DFT-r2SCAN run on alpha-germanium monotelluride, Nb atom occupying a Ge lattice site, 1 in 27 finished: calculated widest DOS gap near the Fermi level EF = 0.517 eV, calculated occupied-unoccupied gap = 0.517 eV [lab value: undoped GeTe (R3m): optical gap = 0.5 eV]
TM run on tetragonal BaCaIr2N2 (P-4m2), neutral Ir self-interstitial, 24-atom cell, from the pure elements (remark: doubtful: it includes the strain energy of another functional's geometry) finished: defect formation enthalpy ΔHf = 3.46 eV
MACE-MPA-0 (machine-learned potential) run on monoclinic Rb2In2As2O (C2/m) finished: bulk modulus B = 25 GPa
DFT-HSE06 run on cubic SrPdSi (P2_13) (remark: doubtful: it includes the strain energy of another functional's geometry) finished: E_form = -0.82 eV per atom
DFT-HSE06 run on InS (Pnnm), Ca substituting for In, 1 in 16 finished: calculated widest DOS gap near the Fermi level EF = 1.239 eV, calculated occupied-unoccupied gap = 1.239 eV, net μ_spin per cell = 1 μ_B, largest on-site spin moment = 0.159 μ_B [lab value: undoped InS (β, orthorhombic, Pnnm): band gap = 2.07 eV (indirect)]
DFT-r2SCAN run on (110) orthorhombic CoAsO4 surface (Imma), 4.0 Å film finished: largest on-site spin moment = 1.726 μ_B
SCAN+rVV10 run on (010) orthorhombic ZrInSb2 surface (Amm2), 4.0 Å film finished: work function Φ = 4.79 eV
TM run on rhombohedral VTa2NbC4 (R3m), neutral Nb vacancy, 32-atom cell finished: N(E) within ~0.4 eV of EF = 0.349 states/eV per atom
DFT-HSE06 run on HfNb2C3 (P-3m1), (10-10) surface, 5.5 Å film (remark: doubtful: it includes the strain energy of another functional's geometry) finished: γ_surf = 3.87 J m-2
DFT-HSE06 run on Ca2MgV2O8 (R-3m) finished: threshold energy for strong absorption (10 per micrometer) = 5.409 eV, R(589 nm) = 10.62 %, index of refraction n for 589 nm light = 1.967, Im(ñ) at 589 nm = 0.000, index of refraction n for 193 nm light = 2.025, Im(ñ) at 193 nm = 0.658
DFT-HSE06 run on Sr2H3B5O11 (C2), neutral H vacancy (1-fold site), 42-atom cell finished: calculated widest DOS gap near the Fermi level EF = 3.765 eV, calculated occupied-unoccupied gap = 3.765 eV, net μ_spin per cell = 1 μ_B, largest on-site spin moment = 0.686 μ_B
HSE12s run on Zr2Sn3Se10 (C2/m), sheet, 2 layers finished: calculated energy gap = 1.25 eV
rev-vdW-DF2 run on monoclinic Zn2In4Se5S3 (Pm) finished: mean separation ⟨d⟩ between sulfur and its 3 closest neighbors = 2.529 angstrom, mean separation ⟨d⟩ between selenium and its 3 closest neighbors = 2.625 angstrom
DFT-r2SCAN run on Ga2Al2Sb3P (Pm) (remark: doubtful: it includes the strain energy of another functional's geometry) finished: enthalpy of mixing ΔH_mix from the R3m end members GaAlSb2 and GaAlP2 = 44.84 meV atom⁻¹
HISS+SOC run on (110) cubic Sr2AuSb surface (Fm-3m), 8.2 Å film finished: calculated minimum direct band gap = 0.499 eV
EV93 run on Cu2ZnBr4 (I-42m) finished: average electron effective mass = 0.32 m_0
DFT-PBEsol run on Mn2IrCo2PtAl2 (P-4m2), Cu substituting for Ir, 1 in 4 finished: substitutional energy = 1.28 eV
DFT-r2SCAN run on A15 V3Pd, Si atom occupying a vanadium lattice site, 1 in 24 finished: substitutional energy = -0.90 eV
DFT (LDA) run on triclinic Ta2W3S8Se2 (P1) finished: N(E) within ~0.4 eV of EF = 0.250 states/eV per atom
SG4 run on hexagonal AgIn (P6/mmm), Pb atom occupying an Ag lattice site, 1 in 18 (remark: doubtful: it includes the strain energy of another functional's geometry) finished: substitutional energy = 1.18 eV
WC run on triclinic Na2BSO4F3 (P-1), N atom occupying an O lattice site (site 2 of 4), 12.5% N finished: net μ_spin per cell = 1 μ_B, largest on-site spin moment = 0.769 μ_B
DFT-PBEsol run on orthorhombic Sr2Pd4Zn5 (Fmmm), neutral Zn vacancy (site 3 of 3), 33-atom cell finished: N(E) within ~0.4 eV of EF = 0.330 states/eV per atom
WC run on (100) tetragonal CaAg2Ga2 surface (P4/nmm), 4.3 Å film finished: work function Φ = 3.75 eV
rev-vdW-DF2 run on cinnabar (mercuric sulfide), P atom occupying a S lattice site, 1 in 12 (remark: doubtful: the moment doesn't fit the electron count, so bands are partly filled on this k-mesh) finished: net μ_spin per cell = 0.776 μ_B, largest on-site spin moment = 0.156 μ_B
r2SCAN+D3(BJ) run on trigonal Hf2Ti3N4 (P-3m1), P atom occupying a N lattice site (site 2 of 2), 1 in 16 finished: N(E) within ~0.4 eV of EF = 0.412 states/eV per atom
DFT-r2SCAN run on hexagonal Ba3Sr2CaO6 (P-62m) finished: directionally averaged hole effective mass (harmonic mean) = 0.965 m_0, enthalpy of mixing ΔH_mix from the P-6m2 end members BaSrO2 and BaCaO2 = 3.107 meV atom⁻¹
PET-OMAD-S (machine-learned potential) run on cubic MgHfPtZn (F-43m) finished: Hill-averaged shear modulus GH = 48.63 GPa, aggregate Young's modulus Y (VRH) = 129.8 GPa, elastic stiffness c11 = 164.7 GPa, elastic stiffness c12 = 114.5 GPa, elastic stiffness c44 = 75.58 GPa, Hill-averaged Poisson ratio = 0.335
TM run on Ta4VMo, (110)-oriented film, about 9 Å thick finished: work function Φ = 4.79 eV
vdW-DF3-opt2 run on (110) tetragonal Zr4PdAu surface (P4/mmm), 4.7 Å film finished: work function Φ = 4.12 eV
DFT-PBEsol run on Ba2SrCaSe4 (P2/m), neutral Se vacancy (next to 3 Ba, 1 Ca and 2 Sr), 32-atom cell, from the pure elements finished: defect formation enthalpy ΔHf = 4.44 eV
DFT-PBEsol run on tetragonal Fe2CoPt2Ni3 (P4mm) finished: N(E) within ~0.4 eV of EF = 0.916 states/eV per atom, electron spin polarization in an energy window around EF = -52.25 %, largest on-site spin moment = 2.979 μ_B
AM05 run on trigonal Ag4CuIn (P3m1) (remark: doubtful: it includes the strain energy of another functional's geometry) finished: E_form = 0.09 eV per atom